| Crystal | System | Theory | Remark | Mean reaction energy (from zero up to this coverage) [eV] |
|---|---|---|---|---|
| initially bare rutile TiO2(110), after replacing 0.9 O per nm² by 2 F each | reaction O(surface) + F2(g) → 2 F(surface) + 1/2 O2(g), 1.15 nm² cell | RPBE//r²SCAN+rVV10 | not checked against measurements; a rebuilt layer, which a real surface needn't reach; sensitive to the slab's thickness | -4.55 |